First-principles data

r2SCAN+rVV10 with HSE06 band edges run on tetragonal Zr3GeO8(001)/SiO2(001) [P4_12_12] finished: Ev(Zr3GeO8) - Ev(SiO2) = 0.926 eV, Ec(Zr3GeO8) - Ec(SiO2) = -0.914 eV
r2SCAN+rVV10 with HSE06 band edges run on trigonal CaMg2Sb2(0001)/cubic BaZrO3(110) finished: Ev(CaMg2Sb2) - Ev(BaZrO3) = 3.65 eV, Ec(CaMg2Sb2) - Ec(BaZrO3) = 0.148 eV
r2SCAN+rVV10 with HSE06 band edges run on tetragonal Ba4Sb2O(001)/cubic BeS(100) finished: Ev(Ba4Sb2O) - Ev(BeS) = 3.30 eV, Ec(Ba4Sb2O) - Ec(BeS) = 0.177 eV
r2SCAN+rVV10 with HSE06 band edges run on orthorhombic Sb2S3(100)/tetragonal InGaSb2(100) [zincblende (110)] finished: Ev(Sb2S3) - Ev(InGaSb2) = -1.47 eV, Ec(Sb2S3) - Ec(InGaSb2) = 0.200 eV
r2SCAN+rVV10 with HSE06 band edges run on cubic Bi2Sn2O7(110)/tetragonal CuGaS2(110) finished: Ev(Bi2Sn2O7) - Ev(CuGaS2) = -1.92 eV, Ec(Bi2Sn2O7) - Ec(CuGaS2) = -0.594 eV
r2SCAN+rVV10 with HSE06 band edges run on cubic BN(110)/cubic GaP(110) finished: Ev(BN) - Ev(GaP) = -1.63 eV, Ec(BN) - Ec(GaP) = 1.95 eV
r2SCAN+rVV10 with HSE06 band edges run on R3m InSe(0001) on P63/mmc MoS2(0001) finished: Ev(InSe) - Ev(MoS2) = 0.0185 eV, Ec(InSe) - Ec(MoS2) = -0.304 eV
r2SCAN+rVV10 with HSE06 band edges run on tetragonal BaMoO4(101)/tetragonal Bi2O2Se(112) finished: Ev(BaMoO4) - Ev(Bi2O2Se) = -2.67 eV, Ec(BaMoO4) - Ec(Bi2O2Se) = 1.91 eV
r2SCAN+rVV10 with HSE06 band edges run on rhombohedral RbHoSe2(10-14)/tetragonal CuBSe2(101) (remark: 4f levels left out) finished: Ev(RbHoSe2) - Ev(CuBSe2) = -0.877 eV, Ec(RbHoSe2) - Ec(CuBSe2) = -0.658 eV
r2SCAN+rVV10 with HSE06 band edges run on rhombohedral CaCO3(10-14)/trigonal GaPO4(0001) finished: Ev(CaCO3) - Ev(GaPO4) = 2.01 eV, Ec(CaCO3) - Ec(GaPO4) = 2.43 eV
r2SCAN+rVV10 with HSE06 band edges run on P63/mmc Zr2N2S(0001) on F-43m InSb(110), fit 2 finished: Ev(Zr2N2S) - Ev(InSb) = -1.16 eV, Ec(Zr2N2S) - Ec(InSb) = 0.187 eV
r2SCAN+rVV10 with HSE06 band edges run on Ibam SiS2(100) on I-42d CuGaS2(103) finished: Ev(SiS2) - Ev(CuGaS2) = -1.57 eV, Ec(SiS2) - Ec(CuGaS2) = 0.121 eV
r2SCAN+rVV10 with HSE06 band edges run on cuprite Cu2O(111)/orthorhombic CaH2(001) finished: Ev(Cu2O) - Ev(CaH2) = 1.09 eV, Ec(Cu2O) - Ec(CaH2) = -1.09 eV
r2SCAN+rVV10 with HSE06 band edges run on tetragonal SrS2(100)/orthorhombic K2S3(110) finished: Ev(SrS2) - Ev(K2S3) = 0.539 eV, Ec(SrS2) - Ec(K2S3) = 0.547 eV
r2SCAN+rVV10 with HSE06 band edges run on I4mm BaSrTi2O6(110) [perovskite (100)] on P4mm PbTiO3(100) finished: Ev(BaSrTi2O6) - Ev(PbTiO3) = -0.907 eV, Ec(BaSrTi2O6) - Ec(PbTiO3) = -0.459 eV
r2SCAN+rVV10 with HSE06 band edges run on P-4m2 AlInP2(001) [zincblende (100)] on I-42d SiO2(001), fit 2 finished: Ev(AlInP2) - Ev(SiO2) = 3.35 eV, Ec(AlInP2) - Ec(SiO2) = -2.30 eV
r2SCAN+rVV10 with HSE06 band edges run on SnSe(010) [Cmcm]/cubic BaSnO3(100), lattice match 2 finished: Ev(SnSe) - Ev(BaSnO3) = 2.68 eV, Ec(SnSe) - Ec(BaSnO3) = 0.586 eV
r2SCAN+rVV10 with HSE06 band edges run on scheelite CaWO4(101)/orthorhombic BaCO3(001), lattice match 2 finished: Ev(CaWO4) - Ev(BaCO3) = -0.182 eV, Ec(CaWO4) - Ec(BaCO3) = -0.866 eV
r2SCAN+rVV10 with HSE06 band edges run on α-SrTa2O6(001)/cubic InAs(110) finished: Ev(SrTa2O6) - Ev(InAs) = -2.98 eV, Ec(SrTa2O6) - Ec(InAs) = 1.53 eV
r2SCAN+rVV10 with HSE06 band edges run on cuprite Cu2O(110)/cubic GaSb(110) finished: Ev(Cu2O) - Ev(GaSb) = -0.924 eV, Ec(Cu2O) - Ec(GaSb) = 0.414 eV
r2SCAN+rVV10 with HSE06 band edges run on monoclinic HgCdO2(11-1)/monoclinic SrNb2O6(011) finished: Ev(HgCdO2) - Ev(SrNb2O6) = 0.488 eV, Ec(HgCdO2) - Ec(SrNb2O6) = -2.17 eV
r2SCAN+rVV10 with HSE06 band edges run on orthorhombic Ag2SeO4(001)/hexagonal MoSe2(0001) finished: Ev(Ag2SeO4) - Ev(MoSe2) = -1.74 eV, Ec(Ag2SeO4) - Ec(MoSe2) = -1.10 eV
r2SCAN+rVV10 with HSE06 band edges run on orthorhombic Ba2PdF6(100)/hexagonal BaAgP(10-10) finished: Ev(Ba2PdF6) - Ev(BaAgP) = -3.19 eV, Ec(Ba2PdF6) - Ec(BaAgP) = 0.0968 eV
r2SCAN+rVV10 with HSE06 band edges run on monoclinic ZrSe3(001)/orthorhombic Ta3N5(001) finished: Ev(ZrSe3) - Ev(Ta3N5) = -0.208 eV, Ec(ZrSe3) - Ec(Ta3N5) = -1.50 eV